Simulation summary

HfCl4 at bare θ-TaN(0001) with Ta termination (coverage 1.12 per nm², reacted: split into HfCl2 (on Ta) and 2 × Cl (on Ta), 2 Hf-Cl bonds opened) was studied in r2SCAN+rVV10 (remark: this method missed its lab check; the surface is metastable, as it has a lower form; other products may be lower), where its reactive adsorption energy relative to the gas-phase molecule (negative = exothermic) equals -4.26 eV.
the product complex for the gas-phase abstraction reaction RuCl4 + H → RuCl3 + HCl (doublet) was studied in PW6B95-D3(BJ)//ωB97X-D3(BJ) (remark: not checked against measurements; a ground state's spin is unsure; spin-contaminated), where its 298 K enthalpy referenced to the isolated reactants equals -187.9 kJ mol⁻¹.
Hf0.5Zr0.5O2:Pb (3.12 cat%) in the monoclinic P21/c phase with compensating V_O on 1.56% of sites (stress-free, one quasi-random Zr16Hf15PbO63 cell) was studied in r2SCAN+rVV10 (remark: not checked against measurements), where its B_VRH equals 162 GPa and its Hill-averaged shear modulus equals 94 GPa.
Within ωB97M-V//r2SCAN+rVV10 with a CCSD(T) cluster correction, the reaction O-SiMe2(NMe2)* + MeOH → O-SiMe2(OMe)* + HNMe2 (co-reactant's ligand exchange; following O-H* + SiMe2(NMe2)2 → O-SiMe2(NMe2)* + HNMe2; the grafted Si is bonded to one O of the surface) on OH-terminated α-cristobalite SiO2(101), 4.9 single SiOH/nm² (1.63 nm² cell) (remark: not checked against measurements; the by-product is still bonded) is found to have an E(adsorbed products) − E(separated reactants), before desorption of 0.26 eV.
Within r2SCAN+rVV10, wurtzite-type GaN with lutetium substituted on 8.33% of the cation sites ((0001) film at +2% biaxial strain, one quasi-random Ga44Lu4N48 cell, single domain) is found to have a clamped-ion piezoelectric constant e33 of -0.77 C/m2, an internal-relaxation part of the piezoelectric stress coefficient e33 of 2.16 C/m2 and a clamped-ion elastic stiffness C33 of 404 GPa.
An O atom (bonded to 3 In and 1 Zn; 3.35 Å from the defect) at an O vacancy (charge +2; the missing O was bonded to 3 In and 1 Zn; nearest metals Zn at 2.1 Å, In at 2.2 Å, In at 2.5 Å, In at 2.7 Å and Zn at 3.4 Å) in amorphous indium zinc oxide with an atomic In:Zn ratio of 1:1 was studied in r²SCAN (remark: not checked against measurements; a learned potential made the glass; without the cell's charged background, about 0.2 eV higher per unit of positive charge; with the core hole its sign may differ), where its O 1s BE shift (initial state only) vs. mean O BE of the defect-free film equals -0.24 eV and its initial-state ΔBE(O 1s) vs. the same atom without the defect equals -0.03 eV.
A Ga atom (bonded to 4 O; 2.77 Å from the defect) at an O vacancy (charge 0; the missing O was bonded to 3 Ga; nearest metals Ga at 1.6 Å, Ga at 1.7 Å, Ga at 2.4 Å, Ga at 2.8 Å and Zn at 3.1 Å) in amorphous gallium zinc oxide with an atomic Ga:Zn ratio of 2:1 was studied in LAK on r2SCAN geometries (remark: such values missed their lab check; a learned potential made the glass; includes a lasting rearrangement of the glass), where its C_Q(⁷¹Ga) equals 23.6 MHz.
Within transition-state theory on optB88-vdW//r2SCAN+rVV10, the reaction [C5H6O2]H* + MoCl5 → [C5H6O2]MoCl4* + HCl at a full inhibitor layer of acetylacetone (enol) (bound by Hacac → C5H7O2* + ½ H2; 2.4 per nm²) on bare Pt(111) (1.67 nm² cell, gas at 10 Pa) (remark: not checked against measurements; with estimated vibrations) is found to have a kB T² d ln k/dT for the reaction from the adsorbed state at 400 °C of 0.80 eV, a log10 of the forward rate constant from the adsorbed state (s⁻¹) at 400 °C of 7.3, a log10 of the rate constant of the reverse reaction in s⁻¹ at 400 °C of 9.6, an EA (Arrhenius) for volatile product desorption at 400 °C of 0.38 eV, a lg(k_des/s⁻¹) for gaseous product desorption, T = 400 °C of 12.7 and a log10 γ (γ = reaction probability per collision) at 400 °C of -4.7.
Within HSE06, K at the Ga position (KGa) in wurtzite GaN (net spin 2 μB at charge 0 and 1 μB at charge -1) (remark: the spin is unsure) is found to have a (0/−) CTL above the VBM of 1.17 eV and a (0/−) CTL below the CBM of 2.05 eV.
Within HSE06 ΔSCF, a Si atom (bonded to 4 O at 1.62 to 1.64 Å; 5.4 Å from the defect's centre; 4.0 Å into the amorphous SiO2 from the interface) at interstitial H (charge +1; 4.7 Å into the amorphous SiO2 from the interface) in a stack of SiO2 on Si(001) under 1.5% biaxial tension (remark: atoms' shifts narrowly missed their lab check; one small model of the interface; the frozen core made Si's shifts 12% too large in test molecules; includes this model's interface dipole) is found to have a Si 2p XPS chemical shift from the mean binding energy inside the defect-free silicon of 5.03 eV.
Within ωB97M-V//ωB97X-D3(BJ), the gas-phase dissociative electron attachment e⁻ + GeH2MeCl → GeH2Cl⁻ + CH3 (remark: not checked against measurements) is found to have a 0 K thermochemical limit for the reaction of 1.03 eV.
Within r²SCAN, an O atom (bonded to 1 Ga and 2 Zn; 3.32 Å from the defect) at interstitial H (charge -1; as H on metal; nearest metals In at 1.8 Å, Ga at 2.4 Å, In at 2.6 Å, In at 3.2 Å and Zn at 3.4 Å) in amorphous oxide with a metal composition of In:Ga:Zn = 2:1:1 (remark: not checked against measurements; a learned potential made the glass; usually not the lowest form at this charge; includes a lasting rearrangement of the glass; without the cell's charged background, about 0.2 eV higher per unit of positive charge; with the core hole its sign may differ) is found to have an O 1s BE shift (initial state only) vs. mean O BE of the defect-free film of -0.57 eV and an initial-state ΔBE(O 1s) vs. the same atom without the defect of -0.04 eV.
Within r2SCAN+rVV10, a Cl atom (in C3H7Cl2Si; bonded to Si, and to Zr of the surface; Cl-Si 2.25 Å, Cl-surface Zr 2.73 Å) of reacted Si(nPr)Cl3 (split into C3H7Cl2Si (on O and Zr) and Cl (on Zr)) on hydroxylated m-ZrO2(-111) slab with 4.5 bridge-bonded OH per nm² of surface (coverage 0.75 per nm²) (remark: other products may be lower) is found to have a vertical position with respect to the top non-H surface atom prior to adsorption of 1.1 angstrom.
the gas-phase reaction SnMe3(NHiPr) → SnMe3(NH2) + propene was studied in transition-state theory on PBE0-D3(BJ) (remark: not checked against measurements), where its decadic logarithm of k∞ in s⁻¹ at a temperature of 200 °C equals -15.2, its decadic logarithm of k∞ in s⁻¹ at a temperature of 300 °C equals -10.2 and its decadic logarithm of k∞ in s⁻¹ at a temperature of 400 °C equals -6.7.
H at the O position (HO) in alpha-Ga2O3 (charge +1) was studied in HSE06, where its d(H–Ga) for the 2 closest Ga atoms equals 1.87 angstrom, its H–Ga bond-stretching force constant (2 nearest Ga neighbours) equals -0.2 eV/Å², its H–Ga distance (3rd to 4th nearest Ga atoms) equals 2.40 angstrom and its H–Ga stretching force constant for the 3rd to 4th nearest Ga atoms equals -0.9 eV/Å².
the gas-phase reaction GeF4(NHMe2) → GeF4 + HNMe2 was studied in CCSD(T)//PBE0-D3(BJ) (remark: not checked against measurements), where its bond dissociation enthalpy, ΔH_298 equals 93.6 kJ mol⁻¹.